First-principles data

Formula; Symmetry; Case; Method; Remark; Result
Ba2FeTaO6; P4/mmm; N substituting for O (next to 2 Ta), 1 in 24; GGA-PBEsol; "not the ground state; doubtful"; net spin moment of the cell 15.94 μB
Al2Ti5C3 MAX phase; -; Si_Al center, 1 in every 8 substituted; GGA-PBEsol; -; density of states within about 0.4 eV of the Fermi level 0.337 states/eV per atom
MgO; P3m1; N substituting for O (site 4 of 6), 1 in 24; mBEEF; -; "net spin moment of the cell 1 μB; largest spin moment on one atom 0.554 μB"
La4PoTe3; Pm-3m, #221; V_La^× center (next to 2 Po and 4 Te), supercell size: 32 atoms; HSE; -; density of states within about 0.4 eV of the Fermi level 0.527 states/eV per atom
YIr3; C2/m; (100) surface, 8.6 Å film; r²SCAN; -; surface energy 2.1 J/m2
AlFe2Cr(110) surface; P4/mmm, #123; 5.9-Å-thick slab; GGA-PBEsol; doubtful; work function 4.9 eV
Sn3Au2(10-11) surface; R-3c, #167; 11.7-Å-thick slab; r²SCAN; -; "mean distance to the nearest neighbour 2.729 Å; distance between the film's outermost nuclei 9.401 Å; shortest distance between two atoms 2.704 Å"
NbVO4(001) surface; I4_1/a, #88; 12.6-Å-thick slab; HISS; -; electron affinity 3.7 eV
Ti3Sc(001) surface; Pmmn, #59; 15.7-Å-thick slab; r²SCAN; -; "mean distance to the nearest neighbour 2.854 Å; distance between the film's outermost nuclei 14.46 Å; shortest distance between two atoms 2.767 Å"
RuNa4H6; R-3c, #167; Fe_Ru center, 1 in every 4 substituted; r²SCAN; -; "lattice constant a 8.997 Å; lattice constant c 11.20 Å; mean distance from the doped site to its 6 nearest neighbours 1.651 Å; change in volume per atom -1.616 %"
SnCo2Mn; P4/mmm, #123; -; MACE-MPA-0 (machine-learned potential); -; bulk modulus 179 GPa
Bi2OSF2(110) surface; Pmc2_1, #26; 3.4-Å-thick slab; HISS+SOC; -; calculated band gap 2.8 eV